Computed values

RPBE gives Si8BAs (P1) (compare: mixture) a volume V from the Hammer–Hansen–Nørskov functional (RPBE) of 19.17 A^3/atom and an energy of formation E_f at the RPBE level of 0.012 eV per atom.